{"compound": "Y2ScGa9", "space_group": "P4/mmm", "system": "substitutional Lu impurity at the Y site, sublattice concentration 1/4", "method": "r2SCAN meta-GGA", "DOS near EF (about ±0.4 eV) [states/eV per atom]": 0.356}
{"compound": "LuScV2O8", "space_group": "I-4", "method": "HSE06 hybrid DFT", "calculated VBM–CBM gap [eV]": 4.15}
{"compound": "CoPt7", "space_group": "Fm-3m", "method": "PET-OMat-S (machine-learned potential)", "mixing enthalpy (reference states: Co and Pt, both in space group Fm-3m) [meV per atom]": -32.37, "Poisson's ratio (Voigt–Reuss–Hill average)": 0.370, "vL (polycrystal) [km s⁻¹]": 3.961, "shear sound speed (polycrystalline) [km s⁻¹]": 1.798, "θD from the mean sound velocity [K]": 243.7}
{"compound": "Fe5Ir", "space_group": "P4/mmm", "system": "(101) face, d_slab = 8.0 Å", "method": "r2SCAN meta-GGA", "calculated VBM–CBM gap [eV]": 0.00}
{"compound": "Bi2AlGaO6", "space_group": "Pcc2", "method": "r2SCAN meta-GGA", "electron band mass [m_e]": 0.37}
{"compound": "Ba3Rh2BiO9", "space_group": "P-3m1", "system": "neutral Ba vacancy (site 2 of 2), 30 atoms/cell", "method": "r2SCAN meta-GGA", "remark": "doubtful: the moment doesn't fit the electron count, so bands are partly filled on this k-mesh", "total spin magnetic moment of the cell [Bohr magnetons]": 7.876, "largest local spin magnetic moment μ_spin [Bohr magnetons]": 1.025}
{"compound": "LaTaGe", "space_group": "P4/nmm", "system": "substitutional Ga impurity at the Ge site, sublattice concentration 1/8", "method": "r²SCAN+SOC", "DOS near EF (about ±0.4 eV) [states/eV per atom]": 0.726}
{"compound": "La4Ag2O", "space_group": "I4/mmm", "system": "neutral La vacancy (next to 1 Ag and 1 O), 35 atoms/cell", "method": "r2SCAN meta-GGA", "mean radial shift ⟨Δr⟩ of the defect's first neighbours (negative if inward) [Å]": 0.040, "maximum host-atom displacement Δr_max [Å]": 0.247}
{"compound": "Au9AgIn2", "space_group": "P4/mmm", "system": "substitutional Co impurity at the Au site (site 2 of 4), sublattice concentration 1/18", "method": "r2SCAN meta-GGA", "cell parameter a [Å]": 4.128, "lattice constant c [Å]": 12.57, "average bond length at the dopant site (12 nearest neighbors) [Å]": 2.907, "change in average atomic volume [%]": -1.191}
{"compound": "In8N3As5", "space_group": "I-4m2", "system": "Ge substituting for As (site 1 of 2), 1 in 10", "method": "r2SCAN meta-GGA", "cell parameter a [Å]": 8.021, "lattice constant c [Å]": 11.46, "average bond length at the dopant site (4 nearest neighbors) [Å]": 2.616, "change in average atomic volume [%]": 0.039}
{"compound": "CsICl6", "space_group": "R-3m", "method": "r2SCAN meta-GGA", "harmonic mean of the directional hole effective masses [m_e]": 1.025}
{"compound": "LaSc2NO2", "space_group": "P-3m1", "system": "(11-20) face, d_slab = 4.8 Å", "method": "r2SCAN meta-GGA", "work function Φ [eV]": 2.51}
{"compound": "Ga5P2As2Sb", "space_group": "Cm", "method": "PET-OMAD-S (machine-learned potential)", "average volume per atom [Å³ per atom]": 22.6}
{"compound": "AlB2-type BaGa2", "space_group": "P6/mmm", "system": "(11-20) surface, 17.5 Å film", "method": "TM", "DOS near EF (about ±0.2 eV) [states/eV per atom]": 0.819}
{"compound": "BiSbSe2Cl2", "space_group": "Pm", "method": "rVV10", "Hill shear modulus [GPa]": 11.76, "polycrystalline Young's modulus (Hill) [GPa]": 30.43, "SbSeCl–BiSeCl mixing energy (P21/m endmembers as reference) [meV per atom]": -0.836, "Poisson's ratio (Voigt–Reuss–Hill average)": 0.294}
{"compound": "Rh3Al4", "space_group": "R-3m", "system": "(0001) face, d_slab = 20.2 Å", "method": "optB86b-vdW", "calculated VBM–CBM gap [eV]": 0.00}
{"compound": "CdZn5S5Se", "space_group": "Cm", "system": "neutral Se-on-S antisite (site 1 of 5), 36-atom cell, from the pure elements", "method": "AM05", "remark": "doubtful: it includes the strain energy of another functional's geometry", "formation energy E_f [eV]": 0.29}
{"compound": "Ta3Nb3Pt2", "space_group": "R32", "method": "DFT (PBEsol)", "remark": "without LO-TO splitting", "highest phonon wavenumber at q = 0 (without LO–TO splitting) [cm⁻¹]": 264}
{"compound": "CaAg2Ga", "space_group": "R-3m", "system": "(10-10) face, d_slab = 6.5 Å", "method": "r2SCAN meta-GGA", "mean nearest-neighbour (NN) spacing [Å]": 2.765, "distance between the top and bottom atomic planes of the slab [Å]": 5.640, "minimum interatomic distance [Å]": 2.606}
{"compound": "Cr3B2", "space_group": "P4/mbm", "system": "neutral Cr on the B site, 30 atoms/cell", "method": "r2SCAN meta-GGA", "DOS near EF (about ±0.4 eV) [states/eV per atom]": 0.675}
{"compound": "Ti2PdCu2Zn2", "space_group": "R-3m", "system": "neutral Zn on the Pd site, relative to the pure elements, supercell of 28 atoms", "method": "PET-OMat-S (machine-learned potential)", "formation energy E_f [eV]": 0.69}
{"compound": "ordered Hf0.5Ti0.5N", "space_group": "R-3m", "method": "HSE06 hybrid DFT", "DOS near EF (about ±0.4 eV) [states/eV per atom]": 0.330}
{"compound": "CrAl7", "space_group": "Fm-3m", "system": "neutral He interstitial, 32-atom cell, Al-rich", "method": "PET-OMat-S (machine-learned potential)", "formation energy E_f [eV]": 4.69}
{"compound": "TlZnCl3", "space_group": "C2/m", "method": "DFT (PBEsol)", "cell parameter a [Å]": 12.04, "b [Å]": 9.315, "lattice constant c [Å]": 4.853}
{"compound": "Sc6IrSb2", "space_group": "P31m", "system": "neutral Sb vacancy, 27 atoms/cell", "method": "HSE06 hybrid DFT", "DOS near EF (about ±0.4 eV) [states/eV per atom]": 0.769}
{"compound": "ZrSn4S10", "system": "P substituting for S (site 2 of 5) in a sheet, 1 in 20", "method": "DFT (PBEsol)", "remark": "doubtful", "total spin magnetic moment of the cell [Bohr magnetons]": 0.333, "largest local spin magnetic moment μ_spin [Bohr magnetons]": 0.131}
{"compound": "Sb2AsS2", "space_group": "C2/m", "method": "rVV10", "DOS near EF (about ±0.4 eV) [states/eV per atom]": 0.043}
{"compound": "Pt3SnSeS7", "space_group": "Cm", "system": "neutral F interstitial, 24-atom cell", "method": "r²SCAN+D3(BJ)", "maximum host-atom displacement Δr_max [Å]": 0.996}
{"compound": "Pd12Ag3Ge", "space_group": "P4/mmm", "system": "neutral Ge-on-Pd antisite (site 1 of 5), 32-atom cell", "method": "r2SCAN meta-GGA", "mean radial shift ⟨Δr⟩ of the defect's first neighbours (negative if inward) [Å]": -0.041, "maximum host-atom displacement Δr_max [Å]": 0.063}
{"compound": "Na2FeBr4", "space_group": "Cmmm", "system": "Te substituting for Br (4-fold site), 1 in 16", "method": "DFT-LDA", "total spin magnetic moment of the cell [Bohr magnetons]": 17, "largest local spin magnetic moment μ_spin [Bohr magnetons]": 3.659}
{"compound": "Sr2Rh4AgSn3", "space_group": "P-4m2", "system": "neutral Ar interstitial, 30-atom cell", "method": "HSE06 hybrid DFT", "DOS near EF (about ±0.4 eV) [states/eV per atom]": 0.346}
{"compound": "La3Pt3Ni", "space_group": "Imm2", "system": "(100) face, d_slab = 4.0 Å", "method": "PET-OMat-S (machine-learned potential)", "specific surface energy [J/m2]": 0.84}